Simulation summary

compound & space group & system & method & result \\
\hline
trigonal TaWS$_3$Se & P3m1, no. 156 & - & PBE+D3(BJ) & resistivity times mean free path, ρλ (along c) 137.5 10⁻¹⁶ Ω m² \\
θ-Al$_2$Cu & I4/mcm, no. 140 & - & GGA-PBEsol & resistivity times mean free path, ρλ (along c) 6.757 10⁻¹⁶ Ω m² \\
Al2TaRu3 & P4/mmm & - & GGA-PBE & resistivity times mean free path, ρλ (along c) 13.80 10⁻¹⁶ Ω m² \\
WC-type NbN & P-6m2 & - & GGA-PBEsol & resistivity times mean free path, ρλ (along c) 76.54 10⁻¹⁶ Ω m²; energy relative to the P63/mmc structure -32.57 meV/atom \\
Zr2TaC3 & P-3m1 & - & GGA-PBE & resistivity times mean free path, ρλ (along c) 12.99 10⁻¹⁶ Ω m² \\
α-elemental magnesium & - & at 1.5 GPa & GGA-PBE & resistivity times mean free path, ρλ (along c) 8.896 10⁻¹⁶ Ω m² \\
Be & P63/mmc & at 12 GPa & GGA-PBEsol & resistivity times mean free path, ρλ (along c) 24.41 10⁻¹⁶ Ω m² \\
NiAs-type PtPb & - & - & GGA-PBE & resistivity times mean free path, ρλ (along c) 13.73 10⁻¹⁶ Ω m² \\
trigonal ZrHf$_2$C$_2$N & P3m1, no. 156 & on the lattice of TiHf2C2N & GGA-PBEsol & resistivity times mean free path, ρλ (along c) 19.67 10⁻¹⁶ Ω m² \\
tetragonal rhodium(IV) oxide & P4$_2$/mnm, no. 136 & on the lattice of RuO2 & GGA-PBEsol & resistivity times mean free path, ρλ (along c) 11.70 10⁻¹⁶ Ω m² \\
hexagonal NbZrN$_2$ & P-6m2, no. 187 & - & GGA-PBEsol & resistivity times mean free path, ρλ (along c) 8.097 10⁻¹⁶ Ω m² \\
tetragonal iridium disulphide & P4$_2$/mnm, no. 136 & - & GGA-PBE & resistivity times mean free path, ρλ (along c) 9.915 10⁻¹⁶ Ω m² \\